Formula, System, Theory, Remark, "Core-level Cu 2p3/2 binding energy (from the Fermi level, calibrated to one measured line) [eV]", Core-level Cu 2p3/2 binding-energy shift (relative to the substrate's own line) [eV]
adsorbate-free Cu(111), "surface Cu atom (bonded to 9 Cu, and to S of the adsorbate; 0.1 Å above the adsorbate-free surface's top heavy atom) beside intact adsorbed BuSH, 1.14 nm⁻² coverage", PBEsol ΔSCF on r2SCAN+rVV10 geometries, "its lab check passed, but had no case like this", 932.79, -0.02